glassy LaAlO3, one H2 molecule, transition-state structure in one cell's limiting constriction, whose centre lies 1.73 Å from the nearest atom of the undistorted network, shortest contact 1.53 Å from guest H to host O; r2SCAN+rVV10 (remark: a learned potential made the glass; bonds of the glass change; for the intact gas, which may also react with the glass; the gas reacts beyond the saddle); net charge of the molecule from Bader analysis -0.09 e; internuclear distance of the molecule's bond 0.800 Å; displacement of the most displaced atom of the amorphous host 0.84 Å; deformation energy of the glass 0.56 eV; strain energy remaining after removal of the gas 0.04 eV
glassy GeS2, one triplet O2 molecule, lowest-energy interstitial site of one cell, centre 3.1 Å from the nearest pristine host atom, shortest contact with the host O···S 3.09 Å, static configuration; r2SCAN+rVV10 (remark: a learned potential made the glass; the search can miss sites where the gas takes an electron or reacts); net charge of the molecule from Bader analysis -0.07 e; fraction of the gas-phase spin moment remaining localized on the molecule 0.98; internuclear distance of the molecule's bond 1.227 Å; displacement of the most displaced atom of the amorphous host 0.29 Å; deformation energy of the glass 0.04 eV
glassy As2Se3, one NO molecule, transition-state structure in one cell's limiting constriction, whose centre lies 1.89 Å from the nearest atom of the undistorted network, shortest contact 2.17 Å from guest N to host As; r2SCAN+rVV10 (remark: a learned potential made the glass; the search can miss sites where the gas takes an electron or reacts; what the saddle joins is unconfirmed; the gas is partly an ion, which semilocal DFT favours); net charge of the molecule from Bader analysis -0.43 e; fraction of the gas-phase spin moment remaining localized on the molecule 0.91; internuclear distance of the molecule's bond 1.210 Å; displacement of the most displaced atom of the amorphous host 0.65 Å; deformation energy of the glass 0.49 eV